Q: What does DFT-r2SCAN give for the (11-20) surface of Li2Pr2Cu15 (space group R-3m)?
A: The specific surface energy is 1.33 J/m².

Q: What does DFT-HSE06 give for Ga2CuAgO4 (space group P-6m2, #187)?
A: The theoretical direct band gap is 3.01 eV and the theoretical E_g^SOC is 1.63 eV.

Q: What does G0W0@r2SCAN (with r2SCAN's spin-orbit coupling added) give for SnZr3O8 (space group P2, #3)?
A: The theoretical minimum direct band gap (G0W0+SOC) is 5.81 eV and the lowest direct bandgap relative to the fundamental bandgap (one-shot GW with spin-orbit interaction) is 0.13 eV.

Q: What does DFT-r2SCAN give for BiInTi6 (space group Amm2, #38)?
A: The total magnetic moment per atom is 0.00 Bohr magnetons per atom.

Task: estimate the r2SCAN+rVV10 result for Hg8Sm3 (space group R-3m, #166).
Answer: mean atomic volume 23.7 A^3/atom

Task: estimate the DFT-r2SCAN result for SnV4O12 (space group P-1).
Answer: mean atomic volume 13.5 A^3/atom

Q: What does DFT-r2SCAN give for LiYAg2Sb2 (space group P-3m1)?
A: The total magnetic moment per atom is 0.00 Bohr magnetons per atom.

Task: estimate the DFT-r2SCAN result for AgOF (space group P2_1/c, #14).
Answer: bulk modulus 65 GPa

Task: estimate the DFT-r2SCAN result for Al3Co5 (space group P4/mmm, #123).
Answer: bulk modulus 183 GPa

Q: What does r2SCAN, with independent particles give for ScAlGe (space group Cmcm)?
A: The optical constant k of the film at 365 nm is 2.79 and the n_film(365 nm) is 2.88.

Q: What does DFT-r2SCAN give for RuGa12 (space group Im-3m)?
A: The bulk modulus is 89 GPa.

Task: estimate the DFT-r2SCAN result for SrNi2Al9 (space group P6/mmm).
Answer: total magnetic moment per atom 0.00 Bohr magnetons per atom